Compound & Symmetry & System & Method & Remark & Result \\
\hline
PbSiGe2 & P3m1 & neutral Si-on-Ge antisite (Si_{Ge}) (next to 1 Pb and 3 Si), simulation box of 32 atoms & LDA & - & density of electronic states g(E) within roughly 0.4 eV on either side of the Fermi level 0.148 states/eV per atom \\
MgCdHgTe3 & C222 & - & r2SCAN & - & conduction-band effective mass 0.10 m₀ \\
(110) Li3Cd surface & Fm-3m & 9.3 Å thick & PBEsol & doubtful & average nearest-neighbor distance 2.800 angstrom \\
Li2TaNbO6 & R3 & neutral Ta-on-Li antisite (Ta_{Li}) (site 1 of 2), simulation box of 40 atoms & BLYP & doubtful & net spin magnetisation per cell 0.256 Bohr magnetons; largest single-site spin moment (m_max) 0.041 Bohr magnetons \\
(100) Fe4Ni surface & C2/m & 5.7 Å thick & PBEsol & - & density of electronic states g(E) within roughly 0.2 eV on either side of the Fermi level 1.067 states/eV per atom; DOS spin polarization near E_F -60.60 %; largest single-site spin moment (m_max) 2.777 Bohr magnetons \\
(10-10) B6N3As2P surface & P31m & 8.9 Å thick & PBEsol & - & VBM depth below vacuum 4.54 eV \\
zinc-blende GeC & F-43m & - & PBE & - & mean atomic volume 12.3 A^3/atom \\
(110) FeCoB surface & Fmmm & 3.6 Å thick & PET-OMat-S (machine-learned potential) & - & specific surface energy 2.59 J m-2 \\
HfTaSe4 & P2/m & nanosheet, 4-layer stack & LDA & - & work function φ 5.16 eV \\
Al2PSb & P-4m2 & neutral Sb-on-P antisite (Sb_{P}), vs. pure elements, 32 atoms/cell & revPBE+D3(BJ) & doubtful: it includes the strain energy of another functional's geometry & ΔE_f 0.46 eV \\
ScAgO2 & P63/mmc & neutral Sc-site vacancy (V_{Sc}), vs. pure elements, 32 atoms/cell & MACE-MPA-0 (machine-learned potential) & - & ΔE_f 11.97 eV \\
hessite (silver(I) telluride) & - & (010) facet, 4.4 Å thick & LDA & - & VBM depth below vacuum 4.46 eV \\